Simulation summary

Q: What does RPBE give for Zn$_4$TeSe$_3$ (P$\bar{4}$3m) (remark: doubtful: it includes the strain energy of another functional's geometry)?
A: The E$_f$ is -0.62 eV atom⁻¹.

Q: What does SCAN give for Na2TaNbO6 (R3) (remark: doubtful)?
A: The directional harmonic mean hole mass ⟨1/m$_h$*⟩⁻¹ is 4.330 m_0.

Task: estimate the WC result for I at the Se position (site 1 of 3) in a sheet of antimony selenide (5.56% I doping) (remark: doubtful).
Answer: ionization energy 4.51 eV

Q: What does DFT (PBE) give for MgCdZnO$_3$ (P3m1) (remark: without LO-TO splitting)?
A: The highest Γ-point phonon frequency is 566 cm-1.

Q: What does DFT (r2SCAN) give for neutral interstitial N in chalcopyrite beryllium silicon nitride (32-atom supercell, referenced to the pure elements)?
A: The defect formation enthalpy ΔH$_f$ is 6.02 eV.

Q: What does DFT (PBE) give for Pb at the Ga position in cubic gallium phosphide (1 of 16 replaced)?
A: The net μ$_{spin}$ per cell is 0.921 Bohr magnetons and the maximum atom-resolved spin moment is 0.103 Bohr magnetons.

Q: What does HSE06@PBE give for the (100) surface of SnSiO4 (P-421m) (4.5 Å film)?
A: The theoretical minimum direct band gap is 4.477 eV.

Task: estimate the DFT (r2SCAN) result for a neutral Ta vacancy (site 1 of 2) in Ta3NbC4 (Cmmm) (32-atom cell, from the pure elements).
Answer: defect formation enthalpy ΔH$_f$ 3.97 eV